Sr2PdIrO6 (C2/m) | r2SCAN and HSE06 | highest polar longitudinal optical phonon frequency: 725 cm⁻¹
Al₂Ag₂Se₃S (C2), n-type carriers | r2SCAN + spin-orbit coupling | S (600 K, doping 1e+18 cm⁻³): -371 uV/K | S (600 K, doping 1e+19 cm⁻³): -184 uV/K | S (600 K, doping 1e+20 cm⁻³): -58 uV/K
LaBN₂ (P1̄), n-type carriers | r2SCAN + spin-orbit coupling | maximum PF/τ at 300 K: 8.3 ×10¹⁰ W/(m K² s) | maximum PF/τ at 600 K: 17 ×10¹⁰ W/(m K² s) | maximum PF/τ at 900 K: 20 ×10¹⁰ W/(m K² s)
tetragonal YOCl (P4/nmm) | r²SCAN | rms vibrational amplitude of yttrium in the c direction at 298 K: 0.089 Å | r.m.s. amplitude of thermal vibration of Y transverse to the c-axis at T = 298 K: 0.072 Å | rms vibrational amplitude of oxygen in the c direction at 298 K: 0.101 Å | r.m.s. amplitude of thermal vibration of O transverse to the c-axis at T = 298 K: 0.071 Å | rms vibrational amplitude of chlorine in the c direction at 298 K: 0.104 Å | r.m.s. amplitude of thermal vibration of Cl transverse to the c-axis at T = 298 K: 0.119 Å
BaSiO3 (R-3m), electrons | HSE06 + spin-orbit coupling | S (300 K, doping 1e+18 cm⁻³): -384 uV/K | S (300 K, doping 1e+19 cm⁻³): -196 uV/K | S (300 K, doping 1e+20 cm⁻³): -61 uV/K
SrGe₆N₈ (Imm2), positive charge carriers (holes) | r2SCAN + spin-orbit coupling | S (300 K, doping 1e+18 cm⁻³): 673 uV/K | S (300 K, doping 1e+19 cm⁻³): 475 uV/K | S (300 K, doping 1e+20 cm⁻³): 282 uV/K | S (300 K, doping 1e+21 cm⁻³): 112 uV/K
GeTa₂O₆ (Cc) | r²SCAN | u_rms(Ge) along a at 298 K: 0.079 Å | rms displacement of Ge along the b axis at 298 K: 0.076 Å | rms vibrational amplitude of germanium in the c direction at 298 K: 0.098 Å | u_rms(Ta) along a at 298 K: 0.060 Å | rms displacement of Ta along the b axis at 298 K: 0.060 Å | rms vibrational amplitude of tantalum in the c direction at 298 K: 0.057 Å
NbFe₂Sr₃O₉ (P3̄m1) | r2SCAN+U (remark: has imaginary modes) | frequency of the most unstable phonon mode: -88 cm⁻¹